formula & symmetry & system & functional & remark & result \\
\hline
Hf4AuZn intermetallic & C2/m, No. 12 & (1 0 0) facet, film thickness 11.4 Å & GGA-PBEsol & - & average DOS within approximately ±0.2 eV of the Fermi level 1.433 states/eV per atom \\
ordered PtGe0.5Si0.5 & Pmn21, No. 31 & - & GGA-PBE & - & mean atomic volume 16.1 Å³/atom \\
Cd2GeSiO6 & R3, No. 146 & - & SevenNet-0 (machine-learned potential) & - & isotropic shear modulus μ (Hill approximation) 46.78 GPa; E_VRH 127.2 GPa; elastic stiffness constant C11 286.1 GPa; elastic stiffness constant C12 136.8 GPa; elastic stiffness constant C13 85.28 GPa; elastic stiffness constant C33 210.1 GPa \\
PdPtGeSi & Pmn21, No. 31 & - & PET-MAD-S 1.6 (machine-learned potential) & - & isotropic shear modulus μ (Hill approximation) 62.59 GPa; E_VRH 164.7 GPa \\
ruthenium nickel silicide (Ru2NiSi6) & Immm, No. 71 & (1 0 0) facet, film thickness 5.8 Å & GGA-PBEsol & - & average DOS within approximately ±0.2 eV of the Fermi level 0.472 states/eV per atom \\
cotunnite-type BaH2 & - & (0 1 0) facet, film thickness 4.1 Å & PBE0 & - & computed Eg 4.19 eV \\
HgZnSTe & P3m1, No. 156 & (11-20) facet, film thickness 6.5 Å & HSE06+D3(BJ) & - & ionization energy 6.16 eV \\
cadmium tin oxide (CdSn5O6) & Pmm2, No. 25 & 2D form, 1-layer & rVV10 & doubtful & electron affinity 3.42 eV \\
tetragonal MoSrO4 & - & (0 0 1) facet, film thickness 6.1 Å & DFT-LDA & - & computed minimum direct energy gap 3.662 eV \\
ordered In0.5Sc0.5N & Pna21, No. 33 & - & GGA-PBEsol & - & mean atomic volume 14.7 Å³/atom \\
C54-TiSi2 & - & (0 0 1) facet, film thickness 17.0 Å & GGA-PBEsol & - & surface energy γ 2.13 J m-2 \\
Ti3Ta3Ru4Cu2 intermetallic & P-3m1, No. 164 & neutral ruthenium monovacancy (VRu) (8-fold site), 36-atom simulation cell & GGA-PBE & - & average DOS within approximately ±0.4 eV of the Fermi level 0.643 states/eV per atom \\